DFT results

1. hydroxylated α-Al2O3(0001), with 15.3 bridging OH per nm², band of the bend of OH bonded to two Al (the 3rd highest in wavenumber of 5 such; 4 modes per cell) at the reacting site after the step O-H* + MoCl5 → O-MoCl4* + HCl, 1.4 nm² cell: r²SCAN+rVV10 (remark: such values missed their lab check in r2SCAN+rVV10; the product may have lower forms) harmonic wavenumber of the band's lowest mode 874 cm-1, harmonic wavenumber of the band's highest mode 892 cm-1
2. Si(100)-(2×1), with one NH2 and one H on each dimer, and every NH2 on the same side of the row, band of the Si-H stretch of SiH bonded to three Si (3 modes per cell) at the reacting site after the step N-H* + HfCl4 → N-HfCl3* + HCl, 1.2 nm² cell: r²SCAN+rVV10 (remark: the product may have lower forms) harmonic wavenumber of the band's lowest mode 2165 cm-1, harmonic wavenumber of the band's highest mode 2184 cm-1
3. (2×1)-reconstructed Ge(100) surface with each dimer capped by one OH and one H and all OH on the same side of the row, band of the rock of CH3 bonded to N (the lower in wavenumber of 2 such; 3 modes per cell) at the reacting site after the step O-H* + Hf(NEtMe)4 → O-Hf(NEtMe)3* + HNEtMe, 1.3 nm² cell: r²SCAN+rVV10 (remark: the product may have lower forms) harmonic wavenumber of the band's lowest mode 1107 cm-1, harmonic wavenumber of the band's highest mode 1128 cm-1
4. α-cristobalite SiO2(101) with 4.9 NH2 per nm², band of the antisymmetric deformation of CH3 bonded to N (mixed with the antisymmetric deformation of CH3 bonded to C; 6 modes per cell) at the reacting site after the step N-H* + Hf(NEtMe)4 → N-Hf(NEtMe)3* + HNEtMe, 1.6 nm² cell: r²SCAN+rVV10 (remark: such values missed their lab check in r2SCAN+rVV10; one of several forms of this termination; the product may have lower forms) harmonic wavenumber of the band's lowest mode 1459 cm-1, harmonic wavenumber of the band's highest mode 1497 cm-1, harmonic wavenumber (as seen by a field normal to the surface) 1475 cm-1, harmonic wavenumber (as seen by a field parallel to the surface) 1482 cm-1
5. hydroxylated (-111) facet of monoclinic HfO₂ holding 2.3 H₂O molecules per nm² alongside 2.3 terminal and 2.3 bridging OH groups per nm², band of the Hf-O stretch of OH bonded to Hf (3 modes per cell), 1.3 nm² cell: r²SCAN+rVV10 (remark: such values missed their lab check in r2SCAN+rVV10; less sure, as it couples to atoms that were held) harmonic wavenumber of the band's lowest mode 481 cm-1, harmonic wavenumber of the band's highest mode 488 cm-1
6. hydroxylated (-111) surface of monoclinic ZrO₂ with 4.5 bridging OH groups per nm², band of the bend of OH bonded to two Zr (the higher in wavenumber of 2 such; 4 modes per cell) at the reacting site before the step O-H* + MoO2Cl2 → O-MoO2Cl* + HCl, 1.3 nm² cell: r²SCAN+rVV10 (remark: such values missed their lab check in r2SCAN+rVV10) harmonic wavenumber of the band's lowest mode 764 cm-1, harmonic wavenumber of the band's highest mode 783 cm-1
7. hydroxylated β-Ga2O3(010), with 5.8 terminal OH and 5.8 bridging OH per nm², band of the torsion of OH bonded to Ga (the higher in wavenumber of 2 such; 2 modes per cell), 1.4 nm² cell: r²SCAN+rVV10 (remark: such values missed their lab check in r2SCAN+rVV10; noisy force constants) harmonic wavenumber of the band's lowest mode 695 cm-1, harmonic wavenumber of the band's highest mode 701 cm-1
8. hydroxylated MgO(111), with 13.1 bridging OH per nm², band of the O-H stretch of OH bonded to three Mg (6 modes per cell) at the reacting site before the step O-H* + MoO2Cl2 → O-MoO2Cl* + HCl, 0.9 nm² cell: r²SCAN+rVV10 (remark: such values missed their lab check in r2SCAN+rVV10) harmonic wavenumber of the band's lowest mode 3899 cm-1, harmonic wavenumber of the band's highest mode 3904 cm-1
9. β-Si₃N₄(0001) with 6.0 NH₂/nm² and 6.0 NH/nm², band of the antisymmetric C-H stretch of CH3 bonded to N (the 3rd highest in wavenumber of 3 such; 4 modes per cell) at the reacting site after the step N-H* + HfCp(NMe2)3 → N-Hf(C5H5)(NMe2)2* + HNMe2, 1.5 nm² cell: r²SCAN+rVV10 (remark: such values missed their lab check in r2SCAN+rVV10; the product may have lower forms) harmonic wavenumber of the band's lowest mode 2952 cm-1, harmonic wavenumber of the band's highest mode 2972 cm-1, harmonic wavenumber (as seen by a field normal to the surface) 2955 cm-1, harmonic wavenumber (as seen by a field parallel to the surface) 2961 cm-1
10. amorphous Si₂N₂O at surface coverages of 1.7 nm⁻² for NH₂, 3.4 nm⁻² for OH and 3.4 nm⁻² for NH, band of the Si-N stretch of NH2 bonded to Si (mixed with the motion of the slab's own bonds; antisymmetric Si-N stretch of NH bonded to two Si; 3 modes per cell), 1.2 nm² cell: r²SCAN+rVV10 (remark: such values missed their lab check in r2SCAN+rVV10; one small patch, and a learned potential made the glass) harmonic wavenumber of the band's lowest mode 875 cm-1, harmonic wavenumber of the band's highest mode 909 cm-1, harmonic wavenumber (as seen by a field normal to the surface) 900 cm-1, harmonic wavenumber (as seen by a field parallel to the surface) 879 cm-1
11. uncovered (110) face of molybdenum, band of the antisymmetric deformation of CH3 bonded to C (2 modes per cell) at the reacting site after the step EtSH → SEt* + H* (EtSH dissociates at a bond to H), 1.1 nm² cell: r²SCAN+rVV10 (remark: such values missed their lab check in r2SCAN+rVV10; the product may have lower forms) harmonic wavenumber of the band's lowest mode 1468 cm-1, harmonic wavenumber of the band's highest mode 1478 cm-1
12. uncovered (0001) face of ruthenium, band of the rock of CH3 bonded to N (mixed with the antisymmetric N-C stretch of CH3 bonded to N; the 2nd highest in wavenumber of 4 such; 13 modes per cell) at the reacting site after the step Hf(NMe2)4 → Hf(NMe2)3* + NMe2*, 1.0 nm² cell: r²SCAN+rVV10 (remark: such values missed their lab check in r2SCAN+rVV10; the product may have lower forms) harmonic wavenumber of the band's lowest mode 1046 cm-1, harmonic wavenumber of the band's highest mode 1145 cm-1
13. AlN(0001) slab with its topmost Al atoms present as 75% Al–NH₂ and 25% Al–NH₃, band of the antisymmetric deformation of NH3 bonded to Al (mixed with the scissor of NH2 bonded to Al; 7 modes per cell), 1.0 nm² cell: r²SCAN+rVV10 (remark: the slab has an unscreened polarization field) harmonic wavenumber of the band's lowest mode 1633 cm-1, harmonic wavenumber of the band's highest mode 1680 cm-1, harmonic wavenumber (as seen by a field normal to the surface) 1646 cm-1, harmonic wavenumber (as seen by a field parallel to the surface) 1652 cm-1